Simulation summary

Q: What does ωB97X-D3(BJ) give for the reactant complex of the gas-phase ligand exchange Cu(iPr-amd) + Al(CH3)2Cl → CuCl + Al(iPr-amd)(CH3)2 (singlet; iPr-amd: N,N'-diisopropylacetamidinate)?
A: The Cu-H Mayer bond order (additional bond between the two reactants) is 0.15 and the total Hirshfeld charge on the first reactant's atoms is 0.30 e.